DFT results

| Compound | Space group | System | Functional | Remark | r_min(Cu–P), charge state q = 0 [Å] | Distance of the Cu atom from the lattice site, charge 0 [Å] | r_min(Cu–P), charge state q = -1 [Å] | Distance of the Cu atom from the lattice site, charge -1 [Å] | r_min(Cu–P), charge state q = -2 [Å] | Distance of the Cu atom from the lattice site, charge -2 [Å] |
|---|---|---|---|---|---|---|---|---|---|---|
| ordered In0.5Al0.5P | P-4m2 | substitutional Cu on the In site | DD-RSH-CAM | this charge state isn't settled | 2.37 | 0.08 | 2.39 | 0.03 | 2.38 | 0.01 |